Calculated properties

LAK on r2SCAN geometries run on non-crystalline InGaZnO4 formed by cooling at 3 kelvin per picosecond, O atom (neighbours Ga at 1.83 Å (which has 4 O), Zn at 1.89 Å (4 O), Ga at 2.00 Å (4 O), In at 2.65 Å (6 O); 2.06 Å from the defect) at an O vacancy (charge +2; the missing O was bonded to 2 Ga and 1 Zn; nearest metals Ga at 1.9 Å, Zn at 1.9 Å, Ga at 2.0 Å, Zn at 3.2 Å and Zn at 3.3 Å) (remark: such values missed their lab check; a learned potential made the glass) finished: quadrupole coupling C_Q of ¹⁷O = 4.42 MHz, field-gradient asymmetry η = 0.63